Calculated properties

As5SbSe4Te5 in Cm, No. 8 by DFT (LDA) → ρ 6.274 g/cm³, mean NN distance 2.711 Å, lattice parameter a 20.49 Å, length of lattice vector b 3.939 Å, lattice constant c 10.45 Å, lattice parameter β (conventional cell) 114.5 deg
NaZnHI2 in Pmmm, No. 47 by DFT-PBEsol → ρ 4.807 g/cm³, mean NN distance 2.557 Å, lattice parameter a 3.701 Å, length of lattice vector b 4.025 Å, lattice constant c 7.959 Å, ⟨d_NN⟩ (I site, 2-fold coordination) 2.866 Å
Pt3CoGeSi3 in Pm, No. 6 by DFT-PBE → ρ 11.27 g/cm³, mean NN distance 2.402 Å, lattice parameter a 5.505 Å, length of lattice vector b 3.567 Å, lattice constant c 6.012 Å, lattice parameter β (conventional cell) 90.71 deg
yttrium platinum bismuth (YPtBi) in F-43m, No. 216, uniaxial strain ε = +1.6% along [001] by DFT-PBEsol → ρ 11.07 g/cm³, mean NN distance 2.885 Å, shortest Pt–X distance (X in the first shell) 2.885 Å, longest center-to-vertex distance in the Pt coordination polyhedron 2.885 Å, average strain perpendicular to the loading direction -0.477 %
NaAgPdH4 in P42/mmc by DFT-PBE → ρ 4.870 g/cm³, mean NN distance 1.869 Å, lattice parameter a 5.214 Å, lattice constant c 6.053 Å
tin lanthanum titanium oxide SnLa2TiO6 in R-3, No. 148 by DFT-PBE → ρ 6.044 g/cm³, mean NN distance 2.116 Å, lattice parameter a 6.069 Å, lattice constant c 13.96 Å, ⟨d_NN⟩ (Sn site, 6-fold coordination) 2.452 Å
MgInS2I in P2/m, No. 10 by DFT-PBEsol → ρ 4.187 g/cm³, mean NN distance 2.567 Å, lattice parameter a 4.638 Å, length of lattice vector b 3.789 Å, lattice constant c 7.652 Å, lattice parameter β (conventional cell) 103.2 deg
zinc vanadium nitride Zn4VN4 in P-43m, No. 215 by DFT-PBEsol → ρ 5.913 g/cm³, mean NN distance 1.995 Å, lattice parameter a 4.695 Å, average distance from the Zn site to its first coordination shell 2.163 Å